First-principles data

At the harmonic transition-state theory on r2SCAN+rVV10//rev-vdW-DF2 level, the elementary step CH3CH2CH3* + * → CH3CH2CH2* + H* on C54-TiSi2(111) with Si termination (remark: the same calculation in rev-vdW-DF2 missed its lab check on barriers) shows a log10 of the forward rate coefficient in s⁻¹ at 200 °C of -2.7, a log10 of the forward rate coefficient in s⁻¹ at 300 °C of -0.2, a log10 of the forward rate coefficient in s⁻¹ at 400 °C of 1.5, a log10 of the reverse rate coefficient in s⁻¹ per surface site at 300 °C, for unit coverages of the reacting species of 0.9 and a log10 of the reactive uptake coefficient per gas-surface collision at T = 300 °C of -12.8.

According to harmonic transition-state theory on optB88-vdW//rev-vdW-DF2, the reaction Al(CH3CH(CH2)CH3)2* + TiCpCl3* → Al(CH3CH(CH2)CH3)2Cl* + TiCpCl2* on Al-terminated γ-TiAl(110) (remark: the same calculation in rev-vdW-DF2 missed its lab check on barriers; only an estimate, as no saddle converged) has a log10 of the forward reaction rate per site in s⁻¹ at unit coverages and 200 °C of 6.4, a log10 of the forward reaction rate per site in s⁻¹ at unit coverages and 300 °C of 7.3, a log10 of the forward reaction rate per site in s⁻¹ at unit coverages and 400 °C of 7.9 and a log10 of the reverse rate coefficient in s⁻¹ per surface site at 300 °C, for unit coverages of the reacting species of 0.8.

According to harmonic transition-state theory on r2SCAN+rVV10//rev-vdW-DF2, *MoH2 → *MoH + *H over Mo(321) (remark: the same calculation in rev-vdW-DF2 missed its lab check on barriers) has a log10 of the forward rate coefficient in s⁻¹ at 200 °C of 11.1, a log10 of the forward rate coefficient in s⁻¹ at 300 °C of 11.5, a log10 of the forward rate coefficient in s⁻¹ at 400 °C of 11.8 and a log10 of the reverse rate coefficient in s⁻¹ per surface site at 300 °C, for unit coverages of the reacting species of 10.0.

At the harmonic transition-state theory on rev-vdW-DF2 level, the reaction dmpd* → CH3C(CH)CHC(CH2)CH3* + H* on Ru(10-15) (dmpd: 2,4-dimethylpentadienyl) (remark: this method missed its lab check on barriers) shows a log10 of the forward rate coefficient in s⁻¹ at 200 °C of 6.3, a log10 of the forward rate coefficient in s⁻¹ at 300 °C of 7.6, a log10 of the forward rate coefficient in s⁻¹ at 400 °C of 8.5 and a log10 of the reverse rate coefficient in s⁻¹ per surface site at 300 °C, for unit coverages of the reacting species of 8.7.

According to harmonic transition-state theory on optB88-vdW//rev-vdW-DF2, the reaction dmap* → CH3N(CH3)CH2C(CH3)O* + H* on Si-terminated NiSi2(111) (dmap: 1-dimethylamino-2-propoxide) (remark: the same calculation in rev-vdW-DF2 missed its lab check on barriers; the barrier may be too low, as DFT didn't follow the whole path) has a log10 of the forward rate coefficient in s⁻¹ at 200 °C of -1.8, a log10 of the forward rate coefficient in s⁻¹ at 300 °C of 0.9, a log10 of the forward rate coefficient in s⁻¹ at 400 °C of 2.8 and a log10 of the reverse rate coefficient in s⁻¹ per surface site at 300 °C, for unit coverages of the reacting species of 5.2.

At the harmonic transition-state theory on optB88-vdW//rev-vdW-DF2 level, the fragmentation of adsorbed CH3C(CH2)CH3 into CH3CCH3 and CH2 adspecies on Si-terminated t-WSi2(112) (remark: the same calculation in rev-vdW-DF2 missed its lab check on barriers) shows a log10 of the forward rate coefficient in s⁻¹ at 200 °C of -2.6, a log10 of the forward rate coefficient in s⁻¹ at 300 °C of 0.3, a log10 of the forward rate coefficient in s⁻¹ at 400 °C of 2.3 and a log10 of the reactive uptake coefficient per gas-surface collision at T = 300 °C of -7.1.

At the harmonic transition-state theory on RPBE//rev-vdW-DF2 level, the reaction N(CH3)2* → CH3NCH2* + H* on Sc/Si-terminated ScSi(010) (axes c < a < b) shows a log10 of the forward rate coefficient in s⁻¹ at 200 °C of 2.3, a log10 of the forward rate coefficient in s⁻¹ at 300 °C of 4.2 and a log10 of the forward rate coefficient in s⁻¹ at 400 °C of 5.5.

According to harmonic transition-state theory on RPBE//rev-vdW-DF2, cyclo[C(CHCH)CHCHCHCH]* + O* → cyclo[C(CHCH)CCHCHCH]* + OH* on Rh(211) has a log10 of the forward reaction rate per site in s⁻¹ at unit coverages and 200 °C of -0.1, a log10 of the forward reaction rate per site in s⁻¹ at unit coverages and 300 °C of 2.2, a log10 of the forward reaction rate per site in s⁻¹ at unit coverages and 400 °C of 3.9 and a log10 of the reverse rate coefficient in s⁻¹ per surface site at 300 °C, for unit coverages of the reacting species of 2.9.

According to harmonic transition-state theory on RPBE//rev-vdW-DF2, the PtSi(011) surface reaction cyclo[CH(SiH3)CHCHCHCH]* → cyclo[CH(SiH2)CHCHCHCH]* + H* (silicon termination, unit cell with b < a < c) (remark: DFT didn't follow the whole path) has a log10 of the forward rate coefficient in s⁻¹ at 200 °C of 3.8, a log10 of the forward rate coefficient in s⁻¹ at 300 °C of 5.2, a log10 of the forward rate coefficient in s⁻¹ at 400 °C of 6.2, a log10 of the reverse rate coefficient in s⁻¹ per surface site at 300 °C, for unit coverages of the reacting species of 0.5 and a log10 of the reactive uptake coefficient per gas-surface collision at T = 300 °C of -5.5.

According to harmonic transition-state theory on rev-vdW-DF2, *NH2NH → *NHNH + *H over Cu(111) (remark: this method missed its lab check on barriers) has a log10 of the forward rate coefficient in s⁻¹ at 200 °C of 0.0, a log10 of the forward rate coefficient in s⁻¹ at 300 °C of 2.4, a log10 of the forward rate coefficient in s⁻¹ at 400 °C of 4.2 and a log10 of the reverse rate coefficient in s⁻¹ per surface site at 300 °C, for unit coverages of the reacting species of 6.7.

At the harmonic transition-state theory on optB88-vdW//rev-vdW-DF2 level, *CH3C(CH3)NH → *CH3C(CH3)N + *H over W(110) (remark: the same calculation in rev-vdW-DF2 missed its lab check on barriers) shows a log10 of the forward rate coefficient in s⁻¹ at 200 °C of 7.6, a log10 of the forward rate coefficient in s⁻¹ at 300 °C of 8.6, a log10 of the forward rate coefficient in s⁻¹ at 400 °C of 9.4, a log10 of the reverse rate coefficient in s⁻¹ per surface site at 300 °C, for unit coverages of the reacting species of -1.4 and a log10 of the reactive uptake coefficient per gas-surface collision at T = 300 °C of 0.0.

At the harmonic transition-state theory on optB88-vdW//rev-vdW-DF2 level, splitting of chemisorbed N(CH3)2 into adsorbed CH3NCH2 and a hydrogen adatom on Si-terminated NbSi2(10-12) (remark: the same calculation in rev-vdW-DF2 missed its lab check on barriers) shows a log10 of the forward rate coefficient in s⁻¹ at 200 °C of -1.0, a log10 of the forward rate coefficient in s⁻¹ at 300 °C of 1.4, a log10 of the forward rate coefficient in s⁻¹ at 400 °C of 3.1 and a log10 of the reverse rate coefficient in s⁻¹ per surface site at 300 °C, for unit coverages of the reacting species of 3.1.

At the harmonic transition-state theory on r2SCAN+rVV10//rev-vdW-DF2 level, the reaction SiClN(CH3)2* → SiN(CH3)2* + Cl* on Si-terminated ZrSi2(021) (axes c < a < b) (remark: the same calculation in rev-vdW-DF2 missed its lab check on barriers; the barrier may be too low, as DFT didn't follow the whole path) shows a log10 of the forward rate coefficient in s⁻¹ at 200 °C of 11.1, a log10 of the forward rate coefficient in s⁻¹ at 300 °C of 11.6, a log10 of the forward rate coefficient in s⁻¹ at 400 °C of 11.9 and a log10 of the reverse rate coefficient in s⁻¹ per surface site at 300 °C, for unit coverages of the reacting species of 2.5.

According to harmonic transition-state theory on optB88-vdW//rev-vdW-DF2, splitting of chemisorbed SiHI into adsorbed SiI and a hydrogen adatom on Si-terminated Mo5Si3(110) (remark: the same calculation in rev-vdW-DF2 missed its lab check on barriers) has a log10 of the forward rate coefficient in s⁻¹ at 200 °C of 6.3, a log10 of the forward rate coefficient in s⁻¹ at 300 °C of 7.4, a log10 of the forward rate coefficient in s⁻¹ at 400 °C of 8.2 and a log10 of the reverse rate coefficient in s⁻¹ per surface site at 300 °C, for unit coverages of the reacting species of 5.7.

At the harmonic transition-state theory on optB88-vdW//rev-vdW-DF2 level, *CH3C(CH)CH3 → *CH3C(C)CH3 + *H over Ir(111) (remark: the same calculation in rev-vdW-DF2 missed its lab check on barriers) shows a log10 of the forward rate coefficient in s⁻¹ at 200 °C of 13.0, a log10 of the forward rate coefficient in s⁻¹ at 300 °C of 13.1, a log10 of the forward rate coefficient in s⁻¹ at 400 °C of 13.1 and a log10 of the reverse rate coefficient in s⁻¹ per surface site at 300 °C, for unit coverages of the reacting species of 7.0.

According to harmonic transition-state theory on RPBE//rev-vdW-DF2, the reaction Ta((CH3)3CN)(N(CH3)2)(NH3)* → Ta((CH3)3CN)(N(CH3)2)* + NH3* on N-terminated ε-TaN(10-11) has a log10 of the forward rate coefficient in s⁻¹ at 200 °C of 8.7, a log10 of the forward rate coefficient in s⁻¹ at 300 °C of 9.6, a log10 of the forward rate coefficient in s⁻¹ at 400 °C of 10.3 and a log10 of the reverse rate coefficient in s⁻¹ per surface site at 300 °C, for unit coverages of the reacting species of 4.1.

At the harmonic transition-state theory on optB88-vdW//rev-vdW-DF2 level, the reaction CHNH* → HCN* + H* on Si-terminated tetragonal MoSi2(112) (remark: the same calculation in rev-vdW-DF2 missed its lab check on barriers) shows a log10 of the forward rate coefficient in s⁻¹ at 200 °C of 4.2, a log10 of the forward rate coefficient in s⁻¹ at 300 °C of 5.8 and a log10 of the forward rate coefficient in s⁻¹ at 400 °C of 6.9.

According to harmonic transition-state theory on optB88-vdW//rev-vdW-DF2, the reaction SiH2Cl2* → SiHCl2* + H* on Si-terminated IrSi(011) (axes b < a < c) (remark: the same calculation in rev-vdW-DF2 missed its lab check on barriers) has a log10 of the forward rate coefficient in s⁻¹ at 200 °C of 11.3, a log10 of the forward rate coefficient in s⁻¹ at 300 °C of 11.5, a log10 of the forward rate coefficient in s⁻¹ at 400 °C of 11.6, a log10 of the reverse rate coefficient in s⁻¹ per surface site at 300 °C, for unit coverages of the reacting species of 0.0 and a log10 of the reactive uptake coefficient per gas-surface collision at T = 300 °C of -0.6.

According to harmonic transition-state theory on RPBE//rev-vdW-DF2, the reaction Co(acac)* → Co(CH3C(O)CHC(CH2)O)* + H* on Co/Si-terminated CoSi(100) (acac: acetylacetonate) has a log10 of the forward rate coefficient in s⁻¹ at 200 °C of 3.9, a log10 of the forward rate coefficient in s⁻¹ at 300 °C of 5.4, a log10 of the forward rate coefficient in s⁻¹ at 400 °C of 6.4 and a log10 of the reverse rate coefficient in s⁻¹ per surface site at 300 °C, for unit coverages of the reacting species of 6.5.

According to harmonic transition-state theory on r2SCAN+rVV10//rev-vdW-DF2, the dissociation of Mo(N(CH3)2)* into Mo* and N(CH3)2* on Si-terminated Mo3Si(110) (remark: the same calculation in rev-vdW-DF2 missed its lab check on barriers) has a log10 of the forward rate coefficient in s⁻¹ at 200 °C of 4.8, a log10 of the forward rate coefficient in s⁻¹ at 300 °C of 6.3, a log10 of the forward rate coefficient in s⁻¹ at 400 °C of 7.3 and a log10 of the reverse rate coefficient in s⁻¹ per surface site at 300 °C, for unit coverages of the reacting species of 10.7.

According to harmonic transition-state theory on r2SCAN+rVV10//rev-vdW-DF2, the reaction Al(Me-amd)Cl2* → AlCl2* + Me-amd* on Al/Ir-terminated IrAl(110) (Me-amd: N,N'-dimethylacetamidinate) (remark: the same calculation in rev-vdW-DF2 missed its lab check on barriers) has a log10 of the forward rate coefficient in s⁻¹ at 200 °C of 11.3, a log10 of the forward rate coefficient in s⁻¹ at 300 °C of 11.7, a log10 of the forward rate coefficient in s⁻¹ at 400 °C of 11.9 and a log10 of the reactive uptake coefficient per gas-surface collision at T = 300 °C of 0.0.

According to harmonic transition-state theory on r2SCAN+rVV10//rev-vdW-DF2, Ni(PF3)4* dissociation into Ni(PF3)3* and PF3* on the Ni/Si-terminated NiSi(111) surface (remark: the same calculation in rev-vdW-DF2 missed its lab check on barriers) has a log10 of the forward rate coefficient in s⁻¹ at 200 °C of 1.8, a log10 of the forward rate coefficient in s⁻¹ at 300 °C of 3.5, a log10 of the forward rate coefficient in s⁻¹ at 400 °C of 4.7, a log10 of the reverse rate coefficient in s⁻¹ per surface site at 300 °C, for unit coverages of the reacting species of -8.3 and a log10 of the reactive uptake coefficient per gas-surface collision at T = 300 °C of -9.0.

According to harmonic transition-state theory on rev-vdW-DF2, the reaction TiH(NH2)* → TiH* + NH2* on N/Ti-terminated TiN(100) (remark: this method missed its lab check on barriers) has a log10 of the forward rate coefficient in s⁻¹ at 200 °C of -8.6, a log10 of the forward rate coefficient in s⁻¹ at 300 °C of -5.0, a log10 of the forward rate coefficient in s⁻¹ at 400 °C of -2.4 and a log10 of the reverse rate coefficient in s⁻¹ per surface site at 300 °C, for unit coverages of the reacting species of 10.8.

At the harmonic transition-state theory on RPBE//rev-vdW-DF2 level, the reaction Ti(CH3C(CH3)O)* → Ti* + CH3C(CH3)O* on Al-terminated Al3Ti(110) shows a log10 of the forward rate coefficient in s⁻¹ at 200 °C of -3.8, a log10 of the forward rate coefficient in s⁻¹ at 300 °C of -0.9, a log10 of the forward rate coefficient in s⁻¹ at 400 °C of 1.1 and a log10 of the reverse rate coefficient in s⁻¹ per surface site at 300 °C, for unit coverages of the reacting species of 9.1.